DFT-HSE06 gives Zn$_6$Hg$_2$S$_6$TeSe (Imm2) (-0.8% biaxial strain in the (001) plane) a calculated lowest direct band-gap energy E$_{dir}$ of 1.615 eV, a harmonic mean of the directional hole effective masses of 0.327 mₑ, an E(ε) − E(0) of 0.749 meV per atom and a mean in-plane stress σ$_∥$ (positive = tensile) of -0.601 GPa. DFT-HSE06 predicts that zircon-type LaVO$_4$ (-2% uniaxial strain along [100]) has a calculated lowest direct band-gap energy E$_{dir}$ of 4.573 eV. DFT (LDA) predicts that Ga$_2$BPAs$_2$ (Imm2) has a calculated lowest direct band-gap energy E$_{dir}$ of 0.599 eV. GW (G0W0 from HSE06) gives Sn$_3$CdS$_4$ (P$\bar{4}$3m) a calculated lowest direct band-gap energy E$_{dir}$ of 1.408 eV and a median energy of optical excitations of 4.848 eV.